First-principles data

## HgPbZn3S3Te2 [Cm], on the lattice of CdHgZn3S3Te2
HSE results
mean NN distance: 2.445 Å
mean bond length between the Pb site and its 4 nearest neighbours: 2.913 Å

## intermetallic Cu4Sn [I4/m], -1.6% biaxial strain in the (001) plane
PET-MAD-S 1.6 (machine-learned potential) results
lowest ω_opt(Γ) (< 0 if imaginary): 103.2 cm⁻¹

## intermetallic TaNbCo4Al6 [I4/mmm]
HSE results
mean atomic volume: 12.9 Å³ per atom

## intermetallic BaSrZn2In2 [P-3m1]
SG4 results
density of states within about 0.2 eV of the Fermi energy: 0.475 states/eV per atom

## gold indium bismuth antimonide (Au2In2BiSb) [P-4m2], +2% biaxial strain in the (001) plane
GGA-PBEsol results
theoretical VBM–CBM gap: 0.00 eV

## Mn8SeTe7 [P3m1], on the lattice of Zn8SeTe7
GGA-PBEsol results
lowest ω_opt(Γ) (< 0 if imaginary): 11.16 cm⁻¹

## Nb6CN2 [P312]
PET-OMAD-S (machine-learned potential) results
polycrystalline shear modulus in the Voigt-Reuss-Hill approximation: 101.9 GPa
VRH-averaged elastic modulus E: 265.9 GPa
second-order elastic constant C11: 350.4 GPa
second-order elastic constant C12: 150.9 GPa
second-order elastic constant C13: 172.2 GPa
second-order elastic constant C33: 351.5 GPa

## magnesium beryllium carbide (Mg3BeC8) [Immm]
HSE06+BSE results
refractive index at 589 nm including excitonic effects: 2.209

## Ag3Cu [P4/mmm]
r²SCAN results
ΔHf: 0.06 eV/atom

## Ta3TiV2N6 [P-6]
SCAN+rVV10 results
theoretical VBM–CBM gap: 0.00 eV

## tantalum oxide (Ta2O5) [Pmmn], at 10 GPa
GGA-PBEsol results
remark: without LO-TO splitting
highest Γ-point phonon frequency: 1066 cm⁻¹

## intermetallic RhPtNiAl3 [P4mm]
GGA-PBEsol results
second-order elastic constant C33: 224.1 GPa
second-order elastic constant C44: 109.0 GPa
Hill-averaged Poisson ratio: 0.351
vL (polycrystal): 5.508 km/s
transverse wave speed cT in a polycrystalline solid: 2.639 km/s
θD from the mean sound velocity: 374.9 K

## niobium chromium carbide (Nb3CrC4) [Pm-3m], +2% biaxial strain in the (001) plane, other dimensions held
MS1 results
theoretical VBM–CBM gap: 0.00 eV

## In3Al2AsSb4 [R3m], -2% biaxial strain in the (10-10) plane
r²SCAN results
E_strain: 7.922 meV per atom
mean biaxial stress (tension positive): -2.066 GPa

## intermetallic TiW3 [Cmcm]
r²SCAN results
density ρ: 15.76 g/cm^3
mean NN distance: 2.726 Å
a-axis lattice constant: 6.332 Å
lattice parameter b: 8.909 Å
cell parameter along the c axis: 4.479 Å
mean radius of the first coordination shell around the tungsten site: 2.906 Å

## yttrium antimonide (Y2Sb) [P4/nmm]
GGA-PBEsol results
theoretical VBM–CBM gap: 0.00 eV

## intermetallic YCu4Ga2 [I4/mmm], on the lattice of YCu4Al2
GGA-PBEsol results
density of states within about 0.2 eV of the Fermi energy: 0.342 states/eV per atom

## BaZrAs2O8 [P-3]
SCAN results
theoretical Eg^dir: 4.682 eV

## Mg2Ge2PBi3 [C2], +4.5% shear strain between [001] and [010]
GGA-PBEsol results
remark: without LO-TO splitting
highest Γ-point phonon frequency: 343 cm⁻¹

## Cu2CdGeS2Se2 [C2]
PET-OMAD-S (machine-learned potential) results
bulk modulus B: 70 GPa

## calcium silver gallium germanide (CaAgGa2Ge) [I4mm]
HSE12 results
remark: doubtful: the k-mesh, or the interpolation on it, may be too coarse
density of states within about 0.2 eV of the Fermi energy: 0.187 states/eV per atom

## zinc-blende TiN
GGA-PBEsol results
vL (polycrystal): 8.688 km/s
transverse wave speed cT in a polycrystalline solid: 4.409 km/s
θD from the mean sound velocity: 646.3 K
experimental value: TiN (B1, Fm-3m): Debye temperature 636 K (calorimetric, computed per mole of metal atoms, not per mole of all atoms, low-temperature specific heat); TiN (Fm-3m): longitudinal speed of sound 9.4 km/s (Brillouin scattering), transverse speed of sound 5.72 km/s (Brillouin scattering)

## PtGaAl2 [Cmcm]
GGA-PBEsol results
intrinsic resistivity at 300 K: 18.2 μΩ·cm

## strontium indium aluminum telluride (SrInAlTe4) [P4/nbm]
r²SCAN results
a-axis lattice constant: 8.430 Å
cell parameter along the c axis: 7.053 Å
density ρ: 4.902 g/cm^3
mean NN distance: 2.795 Å
Te–neighbour distance averaged over the 2 closest atoms: 2.731 Å

## MgCd4SeTe4 [Imm2]
HSE results
mean atomic volume: 33.5 Å³ per atom

## BeZnGe2As4 [I-4]
SevenNet-l3i5 (machine-learned potential) results
remark: without LO-TO splitting
highest Γ-point phonon frequency: 476 cm⁻¹

## strontium calcium platinum germanide (SrCaPt2Ge6) [Amm2]
HISS results
theoretical VBM–CBM gap: 0.00 eV

## intermetallic BaInGa3 [I-4m2], +1% biaxial strain in the (001) plane
GGA-PBEsol results
remark: without LO-TO splitting
highest Γ-point phonon frequency: 204 cm⁻¹

## InGaBP3 [P63mc]
PET-MAD-S 1.6 (machine-learned potential) results
lowest ω_opt(Γ) (< 0 if imaginary): 42.07 cm⁻¹

## intermetallic RuIr7 [Fm-3m]
HSE results
theoretical VBM–CBM gap: 0.00 eV

## K2Na2GeO4 [C2/m]
GGA-PBEsol results
CBM effective mass: 0.31 m_e

## hexagonal OsB2
PET-OMAD-S (machine-learned potential) results
lowest ω_opt(Γ) (< 0 if imaginary): 131.1 cm⁻¹